Calculated properties

slab of Si(110) whose top-layer atoms are each capped with one H, etch step (*Si)(*SiH)2SiH + Br(g) → (*Si)(*SiH)2Si• + HBr(g) (Br• taking H), computational cell spanning 1.25 nm² in the surface plane by HSE06-D3(BJ)//r2SCAN+rVV10 (remark: not checked against measurements; without the halogen atom's spin-orbit coupling) → ΔE (separated reactants → separated products) -0.52 eV, energy of the adsorbed products relative to the separated reactants -0.85 eV
surface step SiH3CH3* → CH3* + SiH3* on Si-terminated tetragonal MoSi2(112) with a preadsorbed C6H6 coverage of 1.8 nm⁻², 1.65 nm² of surface per periodic cell by harmonic transition-state theory on RPBE//rev-vdW-DF2 (remark: the reactant is unbound in this method, so this means little) → decadic logarithm of the forward rate coefficient in s⁻¹ at 200 °C -9.7, decadic logarithm of the forward rate coefficient in s⁻¹ at 300 °C -6.1, decadic logarithm of the forward rate coefficient in s⁻¹ at 400 °C -3.6
F-terminated m-HfO2(-111) (18.3 F nm⁻²), C atom (bonded to 3 H and S) of intact adsorbed MeSH, surface coverage 0.76 nm⁻² by r2SCAN ΔSCF on r2SCAN+rVV10 geometries (remark: not checked against measurements; the surface is metastable, as it has a lower form; a bond of the surface opens) → core-level C 1s binding-energy shift (relative to C bonded to 3 H and S in gaseous MeSH) -0.06 eV, initial-state part of the C 1s shift (relative to C bonded to 3 H and S in gaseous MeSH) 1.17 eV, final-state (screening) part of the C 1s shift (relative to C bonded to 3 H and S in gaseous MeSH) -1.23 eV
a 6-atom Sb cluster on Ag(111), unreacted with the surface by RPBE (remark: the same calculation in r2SCAN+rVV10 missed its lab check; a larger cell may hold a lower, longer shape) → energy of the non-flat (heaped or upright) geometry referenced to the flat-lying geometry 0.66 eV
amorphous In-Ga-Zn-O (In:Ga:Zn = 4:1:1), In atom (bonded to 5 O; 3.21 Å from the defect) at an O vacancy holding one H (charge -1; as H on metal; the missing O was bonded to 1 In and 2 Ga; nearest metals Ga at 1.6 Å, In at 1.7 Å, Ga at 2.1 Å, In at 3.5 Å and In at 3.6 Å) by LAK on r2SCAN geometries (remark: such values missed their lab check, which had only other elements; a learned potential made the glass; it may ionize in a larger cell; metals trap two of the electrons, and in HSE06 such forms are almost never as stable as charge +1; the sign means little, as η is near 1) → ¹¹⁵In quadrupole coupling C_Q (eQV_zz/h) 114 MHz
transfer of one hydrogen atom from Ni(CH2CHCH2)2* to the surface, leaving Ni(CH2CHCH2)(CH2CHCH)*, on Al/Ni-terminated NiAl(110) at an initial coverage of 12.8 Al* per nm², 0.94 nm² of surface per periodic cell by rev-vdW-DF2 (remark: this method missed its lab check on clean surfaces' barriers; the surface itself rearranges) → activation barrier relative to the adsorbed reactant 0.97 eV, apparent activation energy relative to the gas-phase reactant -1.02 eV
low-cristobalite SiO2(101) (single-silanol coverage: 4.9 nm⁻²), band of the bend of CH bonded to two C and Ir (mixed with the skeletal bend at CH bonded to two C and Ir; rock of CH2 bonded to two C; the 5th highest in wavenumber of 5 such; one mode per cell) at the reacting site after the step O-H* + Ir(MeCp)(chd) → O-Ir(chd)* + MeCpH (chd = 1,3-cyclohexadiene), cell covering 1.6 square nanometres by DFT-PBEsol (remark: not checked against measurements; the product may have lower forms) → IR intensity per cell with the field normal to the surface 0.1 km/mol
hexagonal GaN, pair made of a magnesium-for-gallium substitution and a calcium-for-gallium substitution, lowest-energy configuration for each charge state by DFT-HSE06 (remark: not checked against measurements) → defect level E(0/-1) − E_v, hydrostatic strain with ΔV/V₀ = -1.5% 0.398 eV, defect level E(0/-1) − E_v, hydrostatic strain with ΔV/V₀ = +1.5% 0.410 eV, ε(0/-1) − E_VBM at -2% biaxial (001) strain 0.336 eV, ε(0/-1) − E_VBM at +2% biaxial (001) strain 0.340 eV, thermodynamic transition level (0/-1) relative to the valence band maximum, uniaxial stress along [100] giving -1% strain, energetically preferred orientation 0.359 eV, thermodynamic transition level (0/-1) relative to the valence band maximum, uniaxial stress along [100] giving +1% strain, energetically preferred orientation 0.383 eV
NiCl2 on Ni(111) by detailed balance with unit sticking on r2SCAN+rVV10//rev-vdW-DF2 (remark: the same calculation in rev-vdW-DF2 missed its lab check on binding energies) → log10 of the desorption rate constant in s⁻¹ at 200 °C -17.1, log10 of the desorption rate constant in s⁻¹ at 300 °C -11.3, log10 of the desorption rate constant in s⁻¹ at 400 °C -7.2
amorphous In-Ga oxide (In:Ga = 2:1), O atom (bonded to 2 In and 2 Ga; 2.66 Å from the defect) at an O vacancy holding one H (charge +1; as H on metal; the missing O was bonded to 2 In and 1 Ga; nearest metals In at 1.9 Å, Ga at 2.0 Å, In at 2.5 Å, In at 3.4 Å and In at 3.4 Å) by DFT-r2SCAN (remark: such values missed their lab check; a learned potential made the glass) → C_Q(¹⁷O) 1.74 MHz, quadrupolar asymmetry parameter η_Q 0.69
zircon-type HfSiO4, pair made of a boron-for-silicon substitution and a boron-for-silicon substitution, charge -1, spin 1/2, about C1 symmetry, nucleus: O with 1 B at 1.50 Å and 2 Hf at 2.08 to 2.22 Å, 2.86 Å from the atom with the most spin by DFT-HSE06 (remark: this charge is never the stable one) → ¹⁷O A-tensor eigenvalue of smallest magnitude 0.56 MHz, intermediate-magnitude principal value of the ¹⁷O hyperfine tensor 0.80 MHz, principal component of A(¹⁷O) with the largest absolute value -14.1 MHz, core correction A_1c to the ¹⁷O Fermi-contact hyperfine coupling 3.95 MHz
B adsorbed on Ru(10-10), boron in the energetically favored site, area density 1.4 nm⁻² by rev-vdW-DF2 → lowest of the three vibrational frequencies of B (host atoms fixed) 354 cm⁻¹, second lowest of the three B normal-mode frequencies in a rigid host 434 cm⁻¹, largest of the three boron vibration frequencies in the rigid-lattice approximation 547 cm⁻¹
zinc blende GaAs [F-43m], iridium-for-gallium substitution, charge 0, spin 1, about Cs symmetry, nucleus: Ir with 4 As at 2.38 to 2.41 Å, part of the defect and with the most spin by PBEsol on HSE06 geometries (remark: the ground state is unsure) → Voronoi spin population of the atom 0.735 electrons
acid hydrolysis of the In–P bond in the InP cluster model In(OH)2(H2O)-PH2 by aqueous H3O⁺, hydrolysis reaction, 4 additional explicit waters, etchant concentration 1 mol/L by LC-ωPBE-D3(BJ)/SMD//B3LYP-D4 (remark: this method missed its lab check; the metal has fewer neighbors than in many solids, so may react far more easily than its film; the metal may hold too few waters; ωB97M-V's barriers on metals are below measured ones) → Gibbs energy of activation at 25 °C taken as the largest increase from the reactants or any preceding minimum 77.9 kJ/mol, lg(k/s⁻¹) per bond from Eyring theory at 25 °C and c(etchant) = 1 mol/L -0.8
distorted, bare (100) slab of cubic TaN, N atom (bonded to 2 N, and to Ta of the surface) of intact adsorbed benzotriazole, surface coverage 0.65 nm⁻² by r2SCAN ΔSCF on r2SCAN+rVV10 geometries (remark: its lab check passed, but had no case like this; the thin slab distorts; the surface is metastable, as it has a lower form; the slab is probably too thin, so it may be 0.4 eV off) → N 1s core-level binding energy (CLBE, Fermi-level reference, aligned to one measured peak) 399.18 eV, N 1s CLS relative to the substrate component 0.75 eV, initial-state contribution to the substrate-referenced nitrogen 1s binding-energy shift 0.16 eV, core-hole screening contribution to the N 1s BE shift relative to the substrate signal 0.59 eV
amorphous In-Ga-Zn-O (In:Ga:Zn = 3:1:1), In atom (bonded to 6 O; 3.77 Å from the defect) at an O vacancy (charge 0; the missing O was bonded to 4 In; nearest metals In at 1.8 Å, In at 2.1 Å, In at 2.4 Å, In at 2.6 Å and In at 3.8 Å) by DFT-r2SCAN (remark: such values missed their lab check, which had only other elements; a learned potential made the glass; the sign means little, as η is near 1) → ¹¹⁵In quadrupole coupling C_Q (eQV_zz/h) -157 MHz, quadrupolar asymmetry parameter η_Q 0.99
Mg3CdTe4 [P-43m], interstitial P, an ordered alloy by r2SCAN+rVV10 (remark: the guest may have taken a host atom's site) → Bader charge of the P atom in charge state +3 0.08 e
Ge(100)-(2×1), with one SH and one H on each dimer, and every SH on the same side of the row, etch step (*Ge)2(*GeH)Ge(SH) + H2O(g) + H2O(g) → (*Ge)2Ge(OH)(SH) + *GeH2 + H2O(g) (H2O breaking the Ge-Ge dimer bond, with a second H2O as the proton's relay), at a site where one Ge atom starts bonded to S at 2.26, Ge at 2.45, Ge at 2.46, Ge at 2.50 Å, 1.28 nm² cell by HSE06-D3(BJ)//r2SCAN+rVV10 (remark: r2SCAN+rVV10 missed its lab check on barriers) → activation energy E_a, referenced to the adsorbed state 1.50 eV, transition-state energy relative to the separated reactants 0.53 eV, reverse reaction barrier with the products still adsorbed 0.81 eV, effective activation energy E_a,eff (largest uphill climb from any state to a later one, desorption included) 1.50 eV
CuCl2 (001), reaction Cu(Me2amd)* + Cl* → Cu vacancy + CuCl(Me2amd)(g) (Me2amd = N,N'-dimethylacetamidinate) at a top Cu atom (originally bonded to 4 Cl), simulation cell with a 1.67 nm² cross-section parallel to the surface by rev-vdW-DF2//r2SCAN+rVV10 (remark: not checked against measurements; a ligand is more a radical than an anion; a lower magnetic state may exist; its electronic state is in doubt) → E_des of the etch product 1.73 eV
bare Co(0001) surface, C atom (bonded to H, 2 C and Mg; one of 3 alike) of intact adsorbed MgCp2, surface coverage 1.19 nm⁻² by RPBE ΔSCF on r2SCAN+rVV10 geometries (remark: its lab check passed, but had no case like this; partly dissociated, with a bond stretched by over 18%; at best metastable, as a reacted form is lower) → C 1s core-level binding energy (CLBE, Fermi-level reference, aligned to one measured peak) 284.33 eV
gaseous Ti(NH2)(NMe2), name: amido(dimethylamido)titanium by binary-encounter-Bethe (BEB) theory on G0W0 levels//ωB97X-D3(BJ) (remark: not checked against measurements; a structure keeps a stray imaginary mode) → Maxwellian-averaged ionization rate coefficient at an electron temperature of 2 eV 1.4e-15 m³/s, Maxwellian-averaged ionization rate coefficient at an electron temperature of 3 eV 7.2e-15 m³/s, Maxwellian-averaged ionization rate coefficient at an electron temperature of 5 eV 3.3e-14 m³/s, Maxwellian-averaged ionization rate coefficient at an electron temperature of 10 eV 1.4e-13 m³/s
pristine (-111) facet of monoclinic-phase ZrO2, etch step ClF3(g) → ClF2 (on 1 O) + F (on 1 Zr) (ClF3 breaking its Cl-F bond), computational cell spanning 1.33 nm² in the surface plane by r2SCAN+rVV10 (remark: not checked against measurements) → ΔE (separated reactants → product) -1.64 eV, energy change for the same dissociation from isolated reactants to the lowest-energy product found, in any bonding arrangement -3.41 eV
perovskite BaTiO3 with 1 Mg for Ti and 2 La for Ba in 8 formula units, lowest arrangement found, stress-free, space group Cm, pseudocubic axes a ≤ b ≤ c by DFT-PBEsol (remark: the same calculation in r2SCAN+rVV10 missed its lab check; functionals disagree on whether it's polar; the cell is polar, so this may be a frozen ferroelectric's response) → soft TO mode frequency for E ∥ a 51 cm⁻¹, soft phonon frequency for polarization along b 144 cm⁻¹, frequency of the soft mode polarized along c 144 cm⁻¹, a-axis soft-mode contribution normalized to the a-axis ionic dielectric constant 0.80, fraction of the b-axis ionic permittivity due to the soft mode 0.18, ratio of the soft-mode dielectric strength to the ionic permittivity along c 0.18
O vacancy decorated with 2 H atoms near the amorphous HfO2/amorphous InGa3Zn2O8 interface, 0.7 Å deep in a-InGa3Zn2O8, measured from interface 1 by HISS (remark: one site in one model; one charge is only metastable; the glass itself may hold the carrier; the passivant doesn't stay bonded at the defect; the same calculation in HSE06 missed its lab check) → E_t − E_v (+2/0), a-InGa3Zn2O8 4.33 eV
zinc-blende ZnS(110), with one H2S for each top Zn, a third of them split into SH and H, etch step *Zn + *SH + HCl(g) → *Zn-Cl + H2S(g) (HCl turning SH into H2S), 1.22 nm² cell by transition-state theory on ωB97M-V//r2SCAN+rVV10 (remark: not checked against measurements; the reference surface relaxed to a lower form) → log10 of the reaction rate per free site (s⁻¹) from the gas at 1 Torr and 25 °C -0.7, log10 of the reaction rate per free site (s⁻¹) from the gas at 1 Torr and 250 °C 0.5, log10 of the reaction rate per free site (s⁻¹) from the gas at 1 Torr and 600 °C 1.2, log10 of the unimolecular rate constant in s⁻¹ at 25 °C, adsorbed state to transition state 3.6, log10 of the unimolecular rate constant in s⁻¹ at 250 °C, adsorbed state to transition state 7.1, log10 of the unimolecular rate constant in s⁻¹ at 600 °C, adsorbed state to transition state 8.9
CHCHC(CC)CC adsorbed on Al/Ru-terminated RuAl(110) by RPBE//rev-vdW-DF2 (remark: the same calculation in rev-vdW-DF2 missed its lab check) → ΔE_f [CH4(g)/H2(g) reference] 11.77 eV
amorphous In-Ga-Zn-O (In:Ga:Zn = 4:2:3), metal with a share of the trapped electrons at interstitial H (charge -1; with two electrons trapped on metals) by r2SCAN ΔSCF (remark: not checked against measurements; a learned potential made the glass; without the cell's charged background, about 0.2 eV higher per unit of positive charge; most sites may ionize in a larger cell; some sites include a lasting rearrangement of the glass; most sites are probably less stable than at charge +1) → In 3d ⟨ΔE_b⟩ over 30 In sites (zero at the mean In binding energy of the film without defects) -0.46 eV, ΔE_B(In 3d) relative to the In average in the defect-free film (minimum of 30 In sites) -0.98 eV, maximum ΔE_B(In 3d) over 30 In-occupied sites, referenced to the mean for In in the defect-free film 0.09 eV, In 3d ⟨ΔE_b⟩ over the 9 sites with bonds to 3 O (zero at the mean In binding energy of the film without defects) -0.45 eV, In 3d ⟨ΔE_b⟩ over the 16 sites with bonds to 4 O (zero at the mean In binding energy of the film without defects) -0.47 eV
amorphous In-Ga-Zn-O (In:Ga:Zn = 1:3:6), O vacancy with one H 4.0 Å away (charge 0; as H on metal; the missing O was bonded to 1 Ga and 3 Zn; the metals nearest to the vacant site are Zn at 1.6 Å, Zn at 1.7 Å, Zn at 1.8 Å, Zn at 3.5 Å and Zn at 3.5 Å) by HSE06 on r2SCAN geometries (remark: not checked against measurements; a learned potential made the glass; this form is never the stable one in HSE06) → standard deviation of the full EPR spectrum due to In, Ga and H hyperfine splittings 4.3 mT, residual In, Ga and H hyperfine-induced ESR width without the dominant nucleus (SD of the full spectrum about its centre) 2.1 mT, spin participation number divided by the number of atoms in the cell (N ≈ 150) 0.041
Ga–N bond cleavage in Ga(OH)F(H2O)-NHGa(OH)2(H2O) (a cluster model of GaN) by HF together with H3O⁺ in aqueous solution, 1 M pre-complexed etchant, +3 explicit H2O, new metal-ligand bond forms first by LC-ωPBE-D3(BJ)/SMD//B3LYP-D4 (remark: this method missed its lab check; includes the metal's uptake of water; the metal may hold too few waters; forms with a further bridge, which can be much lower, were left out) → free energy of the pre-reaction complex with respect to the isolated reactants at 25 °C -32.4 kJ/mol, ΔG(INT) relative to isolated reactants (bond unbroken, new metal-bound group other than H₂O, T = 25 °C) -47.7 kJ/mol, ΔG‡ of the second TS (Ga–N scission with H transfer, 25 °C) measured from the separated reactants 31.7 kJ/mol, Gibbs free energy of the product complex relative to the separated reactants at 25 °C -78.0 kJ/mol
antipolar orthorhombic (Pbca) ZrO2 with Ho on 6.25% of the cation sites and compensating vacancies on 1.56% of the O sites, stress-free, one quasi-random Zr30Ho2O63 cell by DFT (LDA) (remark: not checked against measurements) → shortest edge length of the pseudo-cubic unit cell 5.002 Å, length of the middle pseudocubic axis 5.058 Å, longest edge of the pseudocubic cell 5.220 Å
pristine (0001) facet of hexagonal-phase La2O3, O atom (bonded to C, and to 2 La of the surface) of intact adsorbed HCOOH, surface coverage 0.83 nm⁻² by r2SCAN ΔSCF on r2SCAN+rVV10 geometries (remark: not checked against measurements; at best metastable, as a reacted form is lower; a bond of the surface opens) → initial-state contribution to the O 1s core-level shift relative to O bonded to C in gas-phase HCOOH -1.40 eV
decomposition of AlI3* to AlI2* + I* over Al/Ir-terminated IrAl(110) in the presence of preadsorbed atomic chlorine (7.8 atoms/nm²), 1.02 nm² of surface per periodic cell by optB88-vdW//rev-vdW-DF2 (remark: the same calculation in rev-vdW-DF2 missed its lab check on clean surfaces' barriers; the barrier may be too high, as the path starts above the reactants' lowest state; any barrier to entering the layer is left out; the saddle is mainly another motion than the bond's breaking) → apparent activation energy relative to the gas-phase reactant -0.23 eV